r²SCAN+U with independent particles and r²SCAN+U's gap predicts that wolframite-type manganese molybdate has a spread of the absorption onset energy E_onset between polarisations of 0.15 eV, an ion-clamped dielectric constant within the independent-particle approximation (IPA) of 6.94, a linear absorption coefficient at a wavelength of 589 nm of 8.59 per μm and a maximum theoretical power conversion efficiency (PCE) of a solar absorber layer 30 nm thick of 12.96 %.

r²SCAN with independent particles and r²SCANh's gap predicts that wurtz-stannite Cu2CdSiSe4 (gap: own, wavelength: 589, thickness: 500) has a spread of the absorption onset energy E_onset between polarisations of 0.15 eV, a linear absorption coefficient at a wavelength of 589 nm of 3.83 per μm, a maximum theoretical power conversion efficiency (PCE) of a solar absorber layer 500 nm thick of 27.6 % and an ion-clamped dielectric constant within the independent-particle approximation (IPA) of 7.34.

r²SCAN+U with independent particles and r²SCAN+U's gap predicts that Gd4Mo4O11 (space group Pbam, #55) has a spread of the absorption onset energy E_onset between polarisations of 0.00 eV, an ion-clamped dielectric constant within the independent-particle approximation (IPA) of 6.49, a linear absorption coefficient at a wavelength of 589 nm of 7.10 per μm and a maximum theoretical power conversion efficiency (PCE) of a solar absorber layer 30 nm thick of 8.4 %.

r²SCAN with independent particles and HSE06's gap gives Hg2CdTe3 (space group Cc, #9) a spread of the absorption onset energy E_onset between polarisations of 0.00 eV, an ion-clamped dielectric constant within the independent-particle approximation (IPA) of 10.38, a maximum theoretical power conversion efficiency (PCE) of a solar absorber layer 500 nm thick of 17.7 % and a linear absorption coefficient at a wavelength of 589 nm of 12.08 per μm.

r²SCAN with independent particles and HSE06's gap gives HfZr2N4 (space group Pnma, #62) a spread of the absorption onset energy E_onset between polarisations of 0.22 eV, an ion-clamped dielectric constant within the independent-particle approximation (IPA) of 8.52, a maximum theoretical power conversion efficiency (PCE) of a solar absorber layer 500 nm thick of 15.1 % and a linear absorption coefficient at a wavelength of 589 nm of 0.15 per μm.

r²SCAN with independent particles and G0W0's gap predicts that Ca4Mg3H14 (space group P-62m) (gap: G0W0, wavelength: 589, thickness: 500) has a spread of the absorption onset energy E_onset between polarisations of 0.22 eV, a linear absorption coefficient at a wavelength of 589 nm of 0.00 per μm, a maximum theoretical power conversion efficiency (PCE) of a solar absorber layer 500 nm thick of 0.0 %, an ion-clamped dielectric constant within the independent-particle approximation (IPA) of 3.39 and an Abbe number (νd) of 30.4.

r²SCAN with independent particles and r²SCANh's gap gives Li2Mg3Si2 (space group P42mc) (gap: own, wavelength: 589, thickness: 500) a spread of the absorption onset energy E_onset between polarisations of 0.27 eV, a linear absorption coefficient at a wavelength of 589 nm of 4.13 per μm, a maximum theoretical power conversion efficiency (PCE) of a solar absorber layer 500 nm thick of 9.2 % and an ion-clamped dielectric constant within the independent-particle approximation (IPA) of 13.60.

r²SCAN with independent particles and HSE06's gap gives AgIn3Sb2Te2 (space group P-4m2, #115) a spread of the absorption onset energy E_onset between polarisations of 0.16 eV, an ion-clamped dielectric constant within the independent-particle approximation (IPA) of 11.06, a maximum theoretical power conversion efficiency (PCE) of a solar absorber layer 500 nm thick of 18.2 % and a linear absorption coefficient at a wavelength of 589 nm of 9.71 per μm.